DFT results

- tetragonal TlRu2Sc3 (P4/mmm, tetragonal): r2SCAN+SOC volume 18.4 Å³/atom
- cubic CdPtV6 (Pm-3, cubic): LDA energy of formation -0.10 eV/atom